DFT results

Within r2SCAN+rVV10//rev-vdW-DF2, CH3OH* → CH3* + OH* on Al/Ir-terminated IrAl(110) (remark: the same calculation in rev-vdW-DF2 missed its lab check) is found to have an activation barrier from the adsorbed reactant of 1.52 eV and an energy of the transition state relative to the gas-phase reactant of 0.66 eV. the gas-phase reaction In(OtBu) → In(OH) + Me2C=CH2 was studied in transition-state theory on ωB97M(2)//PBE0-D3(BJ) (remark: not checked against measurements), where its log10 of the high-pressure rate constant in s⁻¹ (200 °C) equals -15.0, its log10 of the high-pressure rate constant in s⁻¹ (300 °C) equals -10.0 and its log10 of the high-pressure rate constant in s⁻¹ (400 °C) equals -6.4. gaseous Al(iPr) (name: isopropylaluminium) was studied in r2SCAN-D4//ωB97X-D3(BJ) (remark: this method's mean absolute error is over its lab check's limit), where its vertical ionization energy equals 7.16 eV. Within HSE06 ΔSCF, a Zn atom (bonded to 4 O at 1.97 to 2.07 Å; 6.1 Å into the amorphous InGaZn4O7 from the interface) in a stack of amorphous HfO2 on amorphous InGaZn4O7 (remark: atoms' shifts narrowly missed their lab check; one small model of the interface) is found to have a core-level Zn 2p binding-energy shift (relative to the mean line inside the amorphous InGaZn4O7) of 0.33 eV. the Ne + Si system (two neutral atoms in free space) (lowest electronic state found, spin-unrestricted) was studied in scalar-relativistic r2SCAN, where its net number of unpaired spins (2.4 Å apart) equals 2, its net number of unpaired spins (2.6 Å apart) equals 2 and its net number of unpaired spins (2.8 Å apart) equals 2. Within r2SCAN+rVV10, the reaction O-H* + WF6 → O-WF5* + HF (first ligand exchange) on amorphous InGaZnO4 with 6.9 OH groups per square nanometer (1.16 nm² cell) (remark: one patch of a glass that a learned potential made; other bonds change too) is found to have a Bader charge of the reacting H atom at the transition state of 0.72 e, a Bader charge of the reacting W atom at the transition state of 3.41 e and a Bader charge of the reacting F atom at the transition state of -0.76 e. Within transition-state theory on r2SCAN+rVV10, the etch step (*O)SiF3 + HF(g) → *OH + SiF4(g) (HF breaking the last Si-O back bond; once the site has reacted with 1 HF) on SiO2(0001) (α-quartz) with a surface hydroxyl density of 9.7 nm⁻² in the form of geminal silanols (1.44 nm² cell) (remark: this method missed its lab check on barriers; a higher saddle may lie on the way) is found to have a log10 of the rate of crossing the barrier in s⁻¹ (from the gas at 1 Torr, per free site, 25 °C) of -12.9, a log10 of the rate of crossing the barrier in s⁻¹ (from the gas at 1 Torr, per free site, 250 °C) of -6.8, a log10 of the rate of crossing the barrier in s⁻¹ (from the gas at 1 Torr, per free site, 600 °C) of -3.4, a log10 of the rate constant of crossing the barrier in s⁻¹ (from the adsorbed state, 25 °C) of -11.5, a log10 of the rate constant of crossing the barrier in s⁻¹ (from the adsorbed state, 250 °C) of -1.6 and a log10 of the rate constant of crossing the barrier in s⁻¹ (from the adsorbed state, 600 °C) of 3.7. CHOH(ads) on O-precovered Mo(110) with an O areal density of 6.2 × 10^14 cm⁻² (1.12 nm² cell) was studied in rev-vdW-DF2, where its shortest bond from adsorbate C to surface Mo equals 2.15 Å, its shortest bond from adsorbate O to surface Mo equals 2.25 Å, its C-H bond length within the adsorbate equals 1.10 Å, its C-O bond length within the adsorbate equals 1.52 Å and its O-H bond length within the adsorbate equals 0.98 Å. gaseous ZrCl(OH) (name: chloro(hydroxo)zirconium) was studied in ωB97M-V//ωB97X-D3(BJ) (remark: not checked against measurements; a ground state's spin is unsure; not a one-electron transition, so may not be a spectrum's first strong band), where its vertical ionization energy equals 6.86 eV. The γ-line for a rigid shift of 1/6[11-2] on the (111) plane of GaSb (space group F-43m, #216) (in the glide set, beside an intrinsic fault, as in twinning) was studied in HSE06 on r2SCAN geometries (remark: not checked against measurements; the cell has little or no gap), where its unstable stacking fault energy (relaxed only along the normal, relative to the perfect crystal) equals 1157 mJ/m² and its fault energy after the whole slip (relaxed only along the normal, relative to the perfect crystal) equals 44.1 mJ/m². Within r2SCAN+rVV10 on r2SCAN geometries, an isolated Na atom dissolved interstitially in an amorphous Si-rich SiN:H dielectric (H atomic fraction 13%) (charge 0, mean over cells) (remark: not checked against measurements; the glass is a bond-switching model; charge or spin leaves the guest in some cells; a lower path may be missing) is found to have a barrier to migrate 10 Å from its lowest site of 2.53 eV. Benzaldehyde adsorbed on amorphous HfO2 surface bearing 6.7 OH groups per nm² (1.19 nm² cell, gas at 10 Pa) was studied in transition-state theory on ωB97M-V//r2SCAN+rVV10 (remark: not checked against measurements; one patch of a glass that a learned potential made), where its log10 of the equilibrium fractional coverage by the intact molecule, ignoring reactions (250 °C) equals -0.8. A Pb-on-Zr substitution in ZrO2 (space group Pca21, #29) was studied in r2SCAN (remark: this charge state isn't settled), where its distance from the Pb atom to its nearest neighbour, O (charge +2) equals 2.06 Å and its displacement of the Pb atom from the lattice site (charge +2) equals 0.13 Å. a short-circuited TiN(110)/Hf0.5Zr0.5O2(001)/TiN(110) capacitor with a ferroelectric Pca2_1 film (8 cation planes thick, ordered alloy, rock-salt TiN strained to fit the film, abrupt single-domain model, polarization counted from cubic fluorite, planes counted from the interface that the polarization points away from) was studied in r2SCAN+rVV10 (remark: not checked against measurements), where its mean cation Bader charge in cation plane 7 equals 2.65 e and its mean cation Bader charge in cation plane 8 equals 2.44 e. The reaction Mo(NtBu)2(NMe2)2 → Mo(NtBu)2(NMe2)* + NMe2* (Mo(NtBu)2(NMe2)2 = bis(tert-butylimido)bis(dimethylamido)molybdenum) at a full inhibitor layer of trimethoxy(propyl)silane (bound by Si(nPr)(OMe)3 → SiC5H13O2* + CH2O* + ½ H2; 2.0 per nm²) on clean W(110) (1.48 nm² cell) was studied in rev-vdW-DF2//r2SCAN+rVV10 (remark: not checked against measurements; the inhibitors move aside, over an unknown barrier), where its transition-state energy (relative to the separated reactants) equals 2.79 eV, its activation barrier (from the adsorbed state) equals 3.55 eV and its shift of the transition-state energy by the inhibitor (inhibited less uninhibited surface, each at its best site) equals 7.54 eV. The band of the O-H stretch of hydrogen-bonded OH bonded to Ga (one mode per cell) on GaN(0001), with OH on three in four of the top Ga atoms and H2O on the rest (1.0 nm² cell) was studied in PBEsol (remark: the slab has an unscreened polarization field), where its harmonic wavenumber equals 3473 cm-1. 3C-SiC (F-43m) with Al on 1.56% of the C sites (7.6×10²⁰ cm⁻³) (periodic array of neutral dopants, at the undoped r2SCAN lattice, no spin-orbit coupling) was studied in r2SCAN (remark: not checked against measurements), where its shift on doping of the lowest level into which the conduction band edge splits (minority spin) equals -0.043 eV, its spectral weight of the lowest level into which the conduction band edge splits (minority spin) equals 31 %, its shift on doping of the second-lowest level into which the conduction band edge splits (minority spin) equals 0.047 eV and its spectral weight of the second-lowest level into which the conduction band edge splits (minority spin) equals 66 %. the gas-phase dissociation MnMe(CO) → MnMe + CO was studied in PBE0-D3(BJ)//ωB97X-D3(BJ) (remark: not checked against measurements; a structure keeps a stray imaginary mode; a ground state's spin is unsure), where its bond dissociation energy at 0 K equals 0.92 eV. Within HSE06 (relaxed in HSE06), N_O in amorphous In-Ga-Zn-O (In:Ga:Zn = 1:1:2) (at an O site originally bonded to Ga at 1.84 Å, Ga at 1.88 Å, Zn at 1.97 Å) (remark: a learned potential made the glass; not checked against measurements, and a related check on crystals missed; one site in one model) is found to have a transition level below conduction band (0/-1) of 0.60 eV and a transition level above valence band (0/-1) of 1.95 eV. Within HSE06, a Cr-on-Al substitution in rhombohedral AlF3 (with the pure elements as reservoirs) (remark: a hybrid suits this metal reservoir poorly; not checked against measurements) is found to have a formation energy with Fermi level in mid gap of 2.83 eV, a most stable charge with Fermi level in mid gap of 0.00 e, a formation energy with Fermi level at valence band top (charge +1) of 0.65 eV, a formation energy with Fermi level at valence band top (charge 0) of 2.83 eV and a formation energy with Fermi level at valence band top (charge -1) of 10.74 eV. Within r2SCAN+rVV10, the reaction Ru(C6H6)(chd) → C12H13Ru* + H* (by C-H scission; Ru(C6H6)(chd) = (benzene)(1,3-cyclohexadiene)ruthenium) on clean Ru(0001) (1.01 nm² cell) (remark: crowded by its periodic images) is found to have a C-H distance at the transition state (a bond that the reaction breaks) of 1.54 Å, a lower bound on the transition state's imaginary frequency of 839 cm-1 and a zero-point correction to the transition-state energy (relative to the separated reactants) of -0.32 eV. Within transition-state theory on optB88-vdW//r2SCAN+rVV10, the reaction Si-H* + SiMe3(NMe2) → Si-NMe2* + SiHMe3 (SiMe3(NMe2) = (dimethylamino)trimethylsilane) on β-Si3N4(0001) (surface groups per nm²: 6.0 Si-H, 6.0 NH) (1.50 nm² cell, gas at 10 Pa) (remark: r2SCAN+rVV10 missed its lab check on sticking probabilities; with estimated vibrations) is found to have a log10 of the net rate per site in s⁻¹, ignoring competing reactions (150 °C) of -22.4, a log10 of the net rate per site in s⁻¹, ignoring competing reactions (250 °C) of -18.8, a log10 of the net rate per site in s⁻¹, ignoring competing reactions (350 °C) of -16.3 and a log10 of the net rate per site in s⁻¹, ignoring competing reactions (450 °C) of -14.4. a 1T-HfS2-monolayer-supported Au3 cluster (lowest form found, unreacted with the surface) was studied in rev-vdW-DF2 (remark: the same calculation in r2SCAN+rVV10 missed its lab check), where its energy per atom relative to the bulk metal equals 1.31 eV and its binding energy per atom against free atoms (positive if bound) equals 2.06 eV. Within RPBE on r2SCAN+rVV10 geometries, a short-circuited Ag(111)/wurtzite GaN(0001)/Ag(111) capacitor (8 cation planes thick, fcc Ag strained to fit the film, abrupt single-domain model) (remark: the same calculation in r2SCAN+rVV10 missed its lab check; includes any change in the interface's bonding) is found to have a change in the electron barrier on polarization switching (pointing away from the electrode minus toward it) of 0.82 eV.